Simulation summary

Compound; System; Functional; Remark; Quadrupole coupling eQVzz/h of ³³S [MHz]; Net spin on the atom (in its Voronoi cell) [electrons]
wurtzite AlN; Li–S complex (Li_Al–S_N), charge +2, spin 3/2, about C3v symmetry, nucleus: S with 3 Al at 2.27 Å and 1 Li at 2.30 Å, part of the defect, 2.98 Å from the atom with the most spin; DD-PBE0 on HSE06 geometries; the ground state is unsure; -3.72; 0.169
cubic diamond (C); S–Si complex (S_C–Si_C), charge -1, spin 1/2, about Cs symmetry, nucleus: S with 3 C at 1.72 to 1.97 Å and 1 Si at 1.93 Å, part of the defect, 1.97 Å from the atom with the most spin; DD-PBE0 on HSE06 geometries; -; -20.1; 0.242